Relaxed structures from a DFT study of P on Ge's site at the 90° Shockley partial in Ge (Fd-3m)

They can include metastable forms and reference structures, such as a clean host or a free molecule. Learned potentials proposed many of the starting structures, and made any amorphous part.

The defect in the dipole's cell (Ge575P, net moment 1 μB), relaxed in r2SCAN:
576
Lattice="19.6666 -19.7399 -0.006 21.9507 19.7399 -0.0039 0 0 16.0607" pbc="T T T"
Ge 17.182 -13.563 0.042
Ge 24.105 -13.559 0.039
Ge 19.494 -12.74 0.034
Ge 26.371 -12.69 0.029
Ge 12.453 -10.29 0.031
Ge 14.792 -9.454 -0.004
Ge 10.132 -6.044 0.048
Ge 32.076 3.492 0.048
Ge 32.074 6.025 0.034
Ge 34.403 6.942 0.042
Ge 27.413 9.456 -0.001
Ge 22.746 10.282 -0.006
Ge 29.754 10.285 0.03
Ge 15.83 12.717 0.021
Ge 22.713 12.744 0.036
Ge 18.104 13.567 0.036
Ge 25.025 13.566 0.046
Ge 21.938 -16.856 0.096
Ge 17.282 -16.025 0.08
Ge 7.801 -6.949 0.053
Ge 10.121 -3.52 0.071
Ge 33.161 -3.017 0.103
Ge 5.278 -2.871 0.112
Ge 36.923 2.872 0.089
Ge 9.04 3.03 0.115
Ge 4.54 3.728 0.099
Ge 18.01 16.018 0.092
Ge 24.923 16.027 0.09
Ge 20.277 16.865 0.093
Ge 39.603 -0.416 0.162
Ge 2.588 0.423 0.195
Ge 37.233 0.409 0.211
Ge 4.942 -0.41 0.265
Ge 32.664 -0.639 0.429
Ge 9.488 0.652 0.547
Ge 30.315 -0.654 1.513
Ge 11.863 0.668 1.492
Ge 16.445 -0.414 1.768
Ge 18.804 0.415 1.835
Ge 25.711 0.43 1.813
Ge 29.775 -10.224 1.939
Ge 32.086 -7.092 1.938
Ge 25.225 -6.991 1.945
Ge 20.661 -6.164 1.946
Ge 27.525 -6.187 1.923
Ge 20.77 -3.702 1.907
Ge 27.583 -3.749 1.889
Ge 13.729 -3.63 1.899
Ge 29.894 -3.039 1.871
Ge 16.132 -2.864 1.895
Ge 23.101 -2.859 1.901
Ge 23.366 -0.405 1.853
Ge 19.096 2.868 1.893
Ge 26.062 2.876 1.907
Ge 12.307 3.05 1.864
Ge 28.465 3.648 1.916
Ge 21.43 3.708 1.907
Ge 14.619 3.757 1.879
Ge 14.677 6.197 1.92
Ge 21.542 6.17 1.946
Ge 16.977 7.004 1.941
Ge 10.12 7.102 1.938
Ge 12.432 10.235 1.945
Ge 20.661 -13.564 2.048
Ge 15.993 -12.748 2.045
Ge 22.954 -12.733 2.039
Ge 15.97 -10.275 2.008
Ge 22.915 -10.278 1.995
Ge 18.299 -9.456 1.995
Ge 11.288 -9.427 2.04
Ge 25.206 -9.435 1.983
Ge 18.332 -6.991 1.954
Ge 11.304 -6.916 2.043
Ge 34.355 -6.239 2.035
Ge 13.662 -6.117 1.958
Ge 28.539 6.128 1.966
Ge 7.85 6.257 2.048
Ge 30.905 6.908 2.034
Ge 23.872 6.997 1.957
Ge 30.921 9.421 2.036
Ge 16.997 9.451 1.979
Ge 23.908 9.462 1.997
Ge 19.291 10.285 1.994
Ge 26.238 10.279 2.011
Ge 19.252 12.74 2.038
Ge 26.214 12.752 2.048
Ge 21.546 13.571 2.048
Ge 18.475 -16.85 2.096
Ge 20.767 -16.02 2.092
Ge 13.668 -13.591 2.059
Ge 6.59 -6.149 2.067
Ge 34.297 -3.808 2.097
Ge 6.511 -3.673 2.105
Ge 36.522 -2.887 2.099
Ge 8.828 -2.769 2.118
Ge 33.376 2.771 2.095
Ge 5.689 2.896 2.116
Ge 35.696 3.674 2.086
Ge 7.91 3.826 2.111
Ge 21.441 16.028 2.094
Ge 23.731 16.857 2.104
Ge 1.461 -0.42 2.188
Ge 40.723 0.424 2.167
Ge 36.141 -0.438 2.254
Ge 6.054 0.444 2.294
Ge 33.751 0.321 2.391
Ge 8.433 -0.326 2.483
Ge 12.928 -0.311 3.576
Ge 29.271 0.318 3.603
Ge 26.871 -0.415 3.77
Ge 15.326 0.426 3.751
Ge 28.628 -9.443 3.949
Ge 28.629 -7.025 3.934
Ge 30.944 -6.321 3.932
Ge 24.114 -6.147 3.948
Ge 30.948 -3.92 3.9
Ge 17.28 -3.699 3.91
Ge 24.218 -3.689 3.91
Ge 19.639 -2.874 3.911
Ge 26.535 -2.862 3.888
Ge 12.559 -2.762 3.898
Ge 19.915 -0.418 3.855
Ge 22.262 0.43 3.866
Ge 29.643 2.769 3.905
Ge 15.668 2.873 3.879
Ge 22.56 2.883 3.913
Ge 17.985 3.701 3.904
Ge 24.919 3.711 3.92
Ge 11.257 3.933 3.897
Ge 18.089 6.162 3.945
Ge 11.261 6.335 3.934
Ge 13.577 7.037 3.934
Ge 19.496 -12.737 4.049
Ge 26.371 -12.689 4.044
Ge 12.455 -10.285 4.047
Ge 19.463 -10.276 4.008
Ge 26.339 -10.255 3.995
Ge 14.794 -9.451 4.012
Ge 21.773 -9.447 3.998
Ge 14.824 -6.966 3.971
Ge 21.804 -6.986 3.958
Ge 17.177 -6.166 3.957
Ge 25.026 6.176 3.962
Ge 20.401 6.994 3.957
Ge 27.38 6.976 3.978
Ge 13.578 9.456 3.954
Ge 20.434 9.454 3.996
Ge 27.413 9.458 4.016
Ge 15.868 10.269 3.994
Ge 22.745 10.282 4.009
Ge 29.755 10.283 4.045
Ge 15.836 12.703 4.041
Ge 22.713 12.744 4.049
Ge 21.936 -16.856 4.107
Ge 17.288 -16.02 4.097
Ge 17.185 -13.559 4.058
Ge 24.105 -13.559 4.053
Ge 7.802 -6.951 4.069
Ge 10.132 -6.044 4.063
Ge 10.121 -3.52 4.086
Ge 33.167 -3.012 4.116
Ge 5.279 -2.87 4.125
Ge 36.931 2.877 4.107
Ge 9.039 3.029 4.13
Ge 32.087 3.52 4.072
Ge 4.539 3.728 4.112
Ge 32.077 6.043 4.056
Ge 34.408 6.95 4.059
Ge 18.104 13.568 4.051
Ge 25.025 13.566 4.06
Ge 18.006 16.02 4.101
Ge 24.924 16.027 4.102
Ge 20.275 16.865 4.108
Ge 39.62 -0.414 4.187
Ge 2.585 0.423 4.199
Ge 37.261 0.416 4.238
Ge 4.941 -0.41 4.273
Ge 32.717 -0.631 4.522
Ge 9.487 0.651 4.562
Ge 30.355 -0.652 5.532
Ge 11.861 0.668 5.508
Ge 16.443 -0.414 5.786
Ge 25.766 0.422 5.807
Ge 27.53 -6.181 5.938
Ge 20.776 -3.699 5.922
Ge 27.591 -3.741 5.902
Ge 13.729 -3.63 5.915
Ge 29.905 -3.034 5.886
Ge 16.131 -2.864 5.911
Ge 23.109 -2.856 5.914
Ge 23.402 -0.404 5.857
Ge 18.801 0.416 5.855
Ge 19.095 2.869 5.909
Ge 26.075 2.872 5.917
Ge 12.306 3.05 5.88
Ge 28.479 3.636 5.923
Ge 21.429 3.709 5.924
Ge 14.618 3.757 5.895
Ge 14.677 6.197 5.938
Ge 15.972 -10.272 6.024
Ge 22.918 -10.274 6.01
Ge 29.775 -10.222 5.954
Ge 18.302 -9.454 6.011
Ge 25.209 -9.431 5.999
Ge 32.086 -7.085 5.951
Ge 18.335 -6.988 5.969
Ge 25.23 -6.986 5.96
Ge 20.665 -6.161 5.961
Ge 34.358 -6.242 6.049
Ge 13.662 -6.116 5.974
Ge 28.545 6.121 5.977
Ge 21.541 6.171 5.962
Ge 16.977 7.003 5.959
Ge 23.871 6.998 5.974
Ge 10.12 7.103 5.954
Ge 16.998 9.45 6
Ge 23.907 9.463 6.013
Ge 12.432 10.24 5.96
Ge 19.292 10.283 6.009
Ge 26.237 10.281 6.027
Ge 19.256 12.737 6.05
Ge 18.483 -16.847 6.111
Ge 20.774 -16.017 6.108
Ge 13.672 -13.586 6.076
Ge 20.665 -13.561 6.063
Ge 15.997 -12.745 6.061
Ge 22.957 -12.73 6.055
Ge 11.289 -9.426 6.056
Ge 11.304 -6.915 6.059
Ge 6.589 -6.147 6.081
Ge 34.302 -3.811 6.106
Ge 6.509 -3.672 6.12
Ge 36.528 -2.888 6.114
Ge 8.827 -2.769 6.133
Ge 33.386 2.776 6.117
Ge 5.687 2.896 6.131
Ge 35.704 3.68 6.103
Ge 7.909 3.826 6.126
Ge 7.85 6.258 6.063
Ge 30.907 6.911 6.056
Ge 30.921 9.424 6.056
Ge 26.213 12.754 6.063
Ge 21.549 13.569 6.062
Ge 21.445 16.025 6.105
Ge 23.735 16.856 6.116
Ge 1.481 -0.419 6.2
Ge 40.755 0.431 6.178
Ge 36.171 -0.436 6.278
Ge 6.049 0.444 6.307
Ge 8.429 -0.325 6.497
Ge 33.792 0.335 6.468
Ge 12.925 -0.311 7.592
Ge 29.305 0.315 7.637
Ge 26.898 -0.414 7.789
Ge 15.322 0.426 7.766
Ge 28.632 -7.019 7.95
Ge 30.947 -6.313 7.949
Ge 30.953 -3.912 7.921
Ge 17.283 -3.698 7.925
Ge 24.224 -3.684 7.924
Ge 19.643 -2.872 7.925
Ge 26.543 -2.858 7.903
Ge 12.558 -2.762 7.914
Ge 19.931 -0.418 7.865
Ge 22.289 0.426 7.873
Ge 29.652 2.768 7.921
Ge 15.667 2.872 7.894
Ge 22.566 2.882 7.926
Ge 17.985 3.7 7.92
Ge 24.926 3.705 7.931
Ge 11.257 3.935 7.913
Ge 11.261 6.338 7.95
Ge 19.466 -10.273 8.023
Ge 26.341 -10.252 8.011
Ge 14.795 -9.45 8.027
Ge 21.777 -9.444 8.013
Ge 28.63 -9.438 7.965
Ge 14.825 -6.965 7.986
Ge 21.808 -6.984 7.973
Ge 17.179 -6.165 7.972
Ge 24.119 -6.143 7.963
Ge 18.089 6.159 7.961
Ge 25.029 6.172 7.975
Ge 13.576 7.042 7.95
Ge 20.401 6.995 7.973
Ge 27.383 6.97 7.989
Ge 13.577 9.463 7.971
Ge 20.434 9.455 8.012
Ge 27.414 9.455 8.029
Ge 15.867 10.276 8.014
Ge 22.745 10.283 8.025
Ge 21.938 -16.855 8.124
Ge 17.296 -16.016 8.113
Ge 17.19 -13.556 8.073
Ge 24.106 -13.557 8.069
Ge 19.501 -12.734 8.065
Ge 26.373 -12.686 8.059
Ge 12.456 -10.285 8.063
Ge 7.8 -6.947 8.083
Ge 10.131 -6.043 8.079
Ge 10.12 -3.519 8.101
Ge 33.176 -3.011 8.124
Ge 5.279 -2.87 8.141
Ge 36.942 2.881 8.121
Ge 9.038 3.031 8.146
Ge 32.096 3.509 8.097
Ge 4.541 3.73 8.128
Ge 32.082 6.038 8.077
Ge 34.41 6.95 8.075
Ge 29.753 10.288 8.06
Ge 15.835 12.713 8.062
Ge 22.713 12.745 8.065
Ge 18.11 13.563 8.064
Ge 25.025 13.567 8.076
Ge 18.02 16.012 8.108
Ge 24.923 16.028 8.118
Ge 20.286 16.863 8.12
Ge 39.659 -0.414 8.191
Ge 2.589 0.424 8.219
Ge 37.318 0.427 8.234
Ge 4.943 -0.409 8.292
Ge 32.747 -0.635 8.569
Ge 9.484 0.652 8.577
Ge 11.859 0.668 9.523
Ge 30.385 -0.632 9.592
Ge 16.445 -0.414 9.797
Ge 25.789 0.417 9.831
Ge 20.779 -3.698 9.936
Ge 27.597 -3.733 9.92
Ge 13.729 -3.63 9.93
Ge 29.909 -3.013 9.902
Ge 16.132 -2.864 9.925
Ge 23.114 -2.855 9.929
Ge 23.417 -0.405 9.876
Ge 18.805 0.415 9.862
Ge 19.097 2.868 9.923
Ge 26.079 2.87 9.932
Ge 12.305 3.05 9.894
Ge 28.48 3.635 9.937
Ge 21.431 3.709 9.936
Ge 14.618 3.756 9.909
Ge 15.972 -10.274 10.039
Ge 22.92 -10.272 10.026
Ge 29.777 -10.216 9.97
Ge 18.301 -9.455 10.026
Ge 25.211 -9.428 10.014
Ge 32.087 -7.072 9.971
Ge 18.336 -6.989 9.984
Ge 25.234 -6.982 9.976
Ge 20.666 -6.161 9.976
Ge 27.534 -6.173 9.954
Ge 13.663 -6.116 9.989
Ge 28.545 6.12 9.992
Ge 14.677 6.196 9.951
Ge 21.542 6.171 9.975
Ge 16.977 7.002 9.974
Ge 23.873 6.996 9.986
Ge 10.121 7.107 9.969
Ge 16.999 9.448 10.014
Ge 23.908 9.462 10.027
Ge 12.433 10.25 9.978
Ge 19.292 10.283 10.025
Ge 26.237 10.279 10.041
Ge 18.485 -16.848 10.129
Ge 20.775 -16.017 10.124
Ge 13.673 -13.593 10.09
Ge 20.666 -13.56 10.079
Ge 15.998 -12.748 10.075
Ge 22.958 -12.728 10.07
Ge 11.289 -9.424 10.071
Ge 11.304 -6.914 10.074
Ge 34.358 -6.226 10.073
Ge 6.588 -6.147 10.097
Ge 34.313 -3.786 10.121
Ge 6.508 -3.671 10.136
Ge 36.554 -2.899 10.122
Ge 8.826 -2.769 10.148
Ge 33.395 2.747 10.149
Ge 5.688 2.897 10.147
Ge 35.708 3.669 10.121
Ge 7.91 3.828 10.142
Ge 7.851 6.261 10.079
Ge 30.903 6.92 10.065
Ge 30.92 9.43 10.068
Ge 19.257 12.737 10.067
Ge 26.213 12.752 10.078
Ge 21.549 13.569 10.079
Ge 21.446 16.025 10.123
Ge 23.735 16.857 10.134
Ge 1.482 -0.418 10.222
Ge 40.755 0.429 10.203
Ge 36.268 -0.447 10.266
Ge 6.05 0.445 10.325
Ge 8.429 -0.325 10.514
Ge 33.916 0.302 10.471
Ge 12.927 -0.311 11.605
Ge 29.33 0.311 11.694
Ge 26.914 -0.414 11.828
Ge 15.325 0.426 11.779
Ge 30.959 -3.866 11.943
Ge 17.282 -3.699 11.938
Ge 24.225 -3.685 11.941
Ge 19.642 -2.873 11.938
Ge 26.546 -2.856 11.923
Ge 12.559 -2.762 11.928
Ge 19.924 -0.418 11.875
Ge 22.277 0.427 11.879
Ge 29.64 2.77 11.943
Ge 15.668 2.872 11.908
Ge 22.564 2.881 11.939
Ge 17.986 3.699 11.933
Ge 24.925 3.706 11.943
Ge 11.257 3.934 11.927
Ge 19.464 -10.274 12.039
Ge 26.346 -10.244 12.026
Ge 14.794 -9.451 12.042
Ge 21.775 -9.445 12.028
Ge 28.637 -9.425 11.98
Ge 14.825 -6.966 12.001
Ge 21.807 -6.984 11.988
Ge 28.641 -7.002 11.967
Ge 30.958 -6.281 11.968
Ge 17.178 -6.166 11.986
Ge 24.118 -6.144 11.979
Ge 18.09 6.158 11.976
Ge 25.028 6.172 11.989
Ge 11.261 6.336 11.964
Ge 13.576 7.038 11.963
Ge 20.402 6.994 11.987
Ge 27.382 6.971 12.004
Ge 13.578 9.458 11.983
Ge 20.435 9.454 12.028
Ge 27.413 9.455 12.044
Ge 15.868 10.271 12.026
Ge 22.746 10.282 12.04
Ge 21.94 -16.854 12.141
Ge 17.295 -16.02 12.13
Ge 17.187 -13.56 12.089
Ge 24.109 -13.554 12.084
Ge 19.499 -12.736 12.08
Ge 26.376 -12.681 12.075
Ge 12.456 -10.286 12.077
Ge 7.8 -6.948 12.099
Ge 10.131 -6.043 12.094
Ge 10.12 -3.519 12.117
Ge 33.191 -2.953 12.147
Ge 36.941 2.873 12.139
Ge 32.074 3.528 12.091
Ge 4.542 3.732 12.144
Ge 32.077 6.049 12.08
Ge 34.409 6.948 12.088
Ge 29.753 10.287 12.076
Ge 15.837 12.706 12.074
Ge 22.713 12.744 12.081
Ge 18.11 13.56 12.082
Ge 25.025 13.566 12.092
Ge 18.019 16.008 12.132
Ge 24.923 16.027 12.135
Ge 20.285 16.861 12.139
Ge 5.278 -2.87 12.158
Ge 39.655 -0.416 12.22
Ge 2.588 0.424 12.24
Ge 9.039 3.03 12.161
Ge 4.942 -0.409 12.31
Ge 37.311 0.417 12.273
P 32.747 -0.626 12.393
Ge 9.486 0.652 12.593
Ge 11.861 0.668 13.538
Ge 30.339 -0.615 13.704
Ge 16.445 -0.414 13.811
Ge 25.744 0.422 13.834
Ge 27.59 -3.737 13.941
Ge 13.729 -3.63 13.944
Ge 29.907 -3.011 13.94
Ge 16.132 -2.864 13.939
Ge 23.106 -2.858 13.943
Ge 23.387 -0.405 13.883
Ge 18.805 0.414 13.877
Ge 19.097 2.867 13.937
Ge 26.069 2.871 13.948
Ge 12.306 3.05 13.909
Ge 14.619 3.756 13.924
Ge 22.918 -10.275 14.04
Ge 29.776 -10.22 13.984
Ge 18.298 -9.459 14.041
Ge 25.209 -9.431 14.029
Ge 32.084 -7.082 13.98
Ge 18.332 -6.992 13.999
Ge 25.228 -6.986 13.992
Ge 20.663 -6.164 13.991
Ge 27.529 -6.177 13.973
Ge 13.662 -6.116 14.004
Ge 20.773 -3.701 13.951
Ge 28.471 3.638 13.957
Ge 21.431 3.708 13.95
Ge 28.542 6.122 14.008
Ge 14.678 6.196 13.966
Ge 21.542 6.17 13.991
Ge 16.978 7.001 13.988
Ge 23.872 6.996 14.001
Ge 10.121 7.105 13.983
Ge 16.998 9.448 14.029
Ge 23.908 9.461 14.043
Ge 12.433 10.242 13.987
Ge 19.292 10.283 14.041
Ge 18.483 -16.85 14.146
Ge 20.773 -16.018 14.14
Ge 13.662 -13.603 14.104
Ge 20.664 -13.562 14.094
Ge 15.989 -12.755 14.09
Ge 22.957 -12.73 14.085
Ge 15.967 -10.279 14.054
Ge 11.288 -9.427 14.086
Ge 11.304 -6.915 14.089
Ge 34.349 -6.223 14.069
Ge 6.588 -6.148 14.113
Ge 34.306 -3.784 14.146
Ge 36.542 -2.896 14.141
Ge 33.355 2.748 14.11
Ge 35.684 3.656 14.128
Ge 7.851 6.259 14.094
Ge 30.904 6.912 14.081
Ge 30.92 9.424 14.083
Ge 26.237 10.279 14.056
Ge 19.256 12.737 14.086
Ge 26.214 12.752 14.094
Ge 21.549 13.569 14.095
Ge 21.444 16.025 14.141
Ge 6.509 -3.672 14.152
Ge 8.827 -2.769 14.164
Ge 1.478 -0.419 14.243
Ge 40.748 0.427 14.227
Ge 5.688 2.896 14.163
Ge 7.91 3.827 14.156
Ge 23.734 16.856 14.151
Ge 36.151 -0.454 14.262
Ge 33.738 0.274 14.348
Ge 6.051 0.444 14.342
Ge 8.431 -0.325 14.53
Ge 12.928 -0.311 15.621
Ge 29.162 0.333 15.701
Ge 26.799 -0.415 15.85
Ge 15.326 0.425 15.794
Ge 26.524 -2.864 15.94
Ge 12.56 -2.762 15.943
Ge 19.92 -0.419 15.893
Ge 22.271 0.427 15.899
Ge 15.668 2.872 15.923
Ge 17.987 3.698 15.949
Ge 11.258 3.935 15.942
Ge 26.338 -10.257 16.041
Ge 21.772 -9.449 16.043
Ge 28.627 -9.446 15.995
Ge 14.823 -6.968 16.016
Ge 21.801 -6.989 16.004
Ge 28.627 -7.029 15.981
Ge 30.942 -6.331 15.982
Ge 17.177 -6.167 16.001
Ge 24.11 -6.15 15.994
Ge 30.947 -3.934 15.953
Ge 17.28 -3.7 15.954
Ge 24.21 -3.693 15.957
Ge 19.64 -2.874 15.954
Ge 29.617 2.767 15.966
Ge 22.561 2.882 15.956
Ge 24.92 3.707 15.96
Ge 18.09 6.158 15.991
Ge 25.027 6.173 16.005
Ge 11.262 6.337 15.979
Ge 13.577 7.039 15.977
Ge 20.402 6.994 16.003
Ge 27.381 6.973 16.02
Ge 13.578 9.459 15.997
Ge 20.434 9.454 16.044
Ge 15.865 10.279 16.036
Ge 19.461 -10.278 16.053
